Computed values

crystal  space group  functional  remark  hole mass (harmonic mean over directions) [m_e]
zinc silicate  I4/mmm  DFT (PBEsol)  doubtful  1.843
LuBiAl2O6  P4/mmm  DFT (PBEsol)  doubtful  1.057
LiAgTaNbO6  R3  DFT (PBE)  doubtful  2.031
tetragonal lead titanate  P4mm  GLLB-SC  -  0.596